Computed values

| Crystal | Symmetry | System | Method | Remark | Energy of formation [eV] |
|---|---|---|---|---|---|
| BiAgLa2 | P4/mmm, No. 123 | neutral vacancy on the lanthanum sublattice, 32-atom supercell, referenced to the pure elements | HSE | doubtful: it includes the strain energy of another functional's geometry | 1.5 |
| Zn2Cd2MgSe5 | R3m, No. 160 | neutral vacancy on the cadmium sublattice (site 1 of 2), 40-atom supercell, referenced to the pure elements | PBEsol+D3(BJ) | doubtful: it includes the strain energy of another functional's geometry | 3.4 |
| AlIn6Mg5 | Immm, No. 71 | neutral aluminum-on-magnesium antisite defect (site 3 of 3), 36-atom supercell, referenced to the pure elements | GGA-PBEsol | - | 0.5 |
| silicon diphosphate | P21/c, No. 14 | neutral vacancy on the oxygen sublattice (site 2 of 4), 40-atom supercell, referenced to the pure elements | MACE-MPA-0+D3(BJ) (machine-learned potential) | - | 4.8 |
| GaAl5P4As2 | P3m1 | neutral Al-on-As antisite (next to 4 Al), 36-atom cell, from the pure elements | r2SCAN+D4 | doubtful: it includes the strain energy of another functional's geometry | 4.3 |
| SnGeSe4 | P-42c | neutral Se vacancy, 24-atom cell, from the pure elements | r2SCAN+D3(BJ) | doubtful: it includes the strain energy of another functional's geometry | 1.7 |
| Bi2Ba4O | P21/m, No. 11 | neutral vacancy on the barium sublattice (site 3 of 3), 28-atom supercell, referenced to the pure elements | r2SCAN+D3(BJ) | - | 3.7 |
| ZnCdSSe | P3m1, No. 156 | neutral zinc-on-cadmium antisite defect (next to 4 Se), 48-atom supercell, referenced to the pure elements | r²SCAN | - | -0.3 |
| TaSi7C8 | Cm, No. 8 | neutral silicon-on-carbon antisite defect (site 2 of 8), 32-atom supercell, referenced to the pure elements | r2SCAN+SOC | - | 4.2 |
| PdCoTi4 | P4/mmm, No. 123 | neutral vacancy on the titanium sublattice (13-fold site), 24-atom supercell, referenced to the pure elements | r²SCAN | - | 3.3 |
| Al12RhRu | Amm2, No. 38 | neutral vacancy on the aluminum sublattice (next to 9 Al, 1 Rh and 1 Ru), 28-atom supercell, referenced to the pure elements | HSE | doubtful: it includes the strain energy of another functional's geometry | 0.6 |
| GaNi2Pt | I-4m2, No. 119 | neutral vacancy on the nickel sublattice (site 1 of 2), 32-atom supercell, referenced to the pure elements | MS-PBEl | doubtful: it includes the strain energy of another functional's geometry | 1.0 |
| AlGa2NP2 | Cm, No. 8 | neutral phosphorus interstitial, 36-atom supercell, referenced to the pure elements | SG4 | doubtful: it includes the strain energy of another functional's geometry | -1.9 |
| Cu2Y2Mg | P4/mbm, No. 127 | neutral yttrium interstitial, 30-atom supercell, referenced to the pure elements | PET-OMat-S (machine-learned potential) | - | 1.9 |
| Pb2AlNaO6 | R3, No. 146 | neutral aluminum-on-lead antisite defect (site 2 of 2), 40-atom supercell, referenced to the pure elements | r²SCAN | - | -2.8 |
| RuCrTa2 | Fm-3m, No. 225 | neutral vacancy on the ruthenium sublattice, 32-atom supercell, referenced to the pure elements | r²SCAN | - | 3.2 |
| CuLaCaTe3 | Cmcm, No. 63 | neutral copper-on-tellurium antisite defect (6-fold site), 36-atom supercell, referenced to the pure elements | AM05 | doubtful: it includes the strain energy of another functional's geometry | 4.2 |
| In2Ga2Al3Sb7 | Imm2 | neutral Sb-on-In antisite, 28-atom cell, from the pure elements | MACE-MPA-0 (machine-learned potential) | - | 1.0 |
| NbOBrI2 | C2 | neutral Br vacancy, 30-atom cell, from the pure elements | GGA-PBEsol | doubtful: it includes the strain energy of another functional's geometry | 2.5 |
| PtY8Se3S4 | R-3m, No. 166 | neutral sulfur-on-selenium antisite defect, 32-atom supercell, referenced to the pure elements | DFT-LDA | doubtful: it includes the strain energy of another functional's geometry | -0.6 |
| GaYGe | P3m1, No. 156 | neutral vacancy on the yttrium sublattice, 24-atom supercell, referenced to the pure elements | optB88-vdW | doubtful: it includes the strain energy of another functional's geometry | 2.7 |
| Ag2K3F7 | Ccce, No. 68 | neutral vacancy on the silver sublattice, 24-atom supercell, referenced to the pure elements | PET-MAD-S 1.6 (machine-learned potential) | - | 2.4 |
| NbNiO4 | I41md, No. 109 | neutral vacancy on the niobium sublattice, 36-atom supercell, referenced to the pure elements | r²SCAN | - | 15.6 |
| SnAlTi4C2 | P-6m2, No. 187 | neutral vacancy on the aluminum sublattice, 32-atom supercell, referenced to the pure elements | HSE | doubtful: it includes the strain energy of another functional's geometry | 3.2 |
| NbTa5C6 | P-3m1, No. 164 | neutral boron interstitial, 48-atom supercell, referenced to the pure elements | BLYP | doubtful: it includes the strain energy of another functional's geometry | 4.2 |
| IrPtBaGe2 | I-4m2, No. 119 | neutral platinum-on-iridium antisite defect, 25-atom supercell, referenced to the pure elements | MACE-MPA-0 (machine-learned potential) | - | -0.4 |
| NbTi5CN5 | P3m1, No. 156 | neutral carbon-on-nitrogen antisite defect (site 1 of 5), 48-atom supercell, referenced to the pure elements | vdW-DF3-opt2 | doubtful: it includes the strain energy of another functional's geometry | 1.9 |
| Ni4Ru | I4/m, No. 87 | neutral vacancy on the nickel sublattice, 30-atom simulation cell, Ru-rich chemical potentials | r²SCAN | - | 1.7 |
| Ga3ZnZr2 | R-3m, No. 166 | neutral zinc-on-gallium antisite defect, 24-atom supercell, referenced to the pure elements | r²SCAN | - | 0.2 |
| AgZnBi | C2/m | neutral Ag-on-Bi antisite, 24-atom cell, from the pure elements | r²SCAN | doubtful: it includes the strain energy of another functional's geometry | 0.3 |
| Ga3In2As3Sb2 | Cm, No. 8 | neutral gallium-on-indium antisite defect, 30-atom supercell, referenced to the pure elements | r²SCAN | - | -0.1 |
| Sn5Ge2Si9 | P1 | neutral Sn vacancy (site 5 of 5), 32-atom cell, from the pure elements | PET-OMAD-S (machine-learned potential) | - | 1.0 |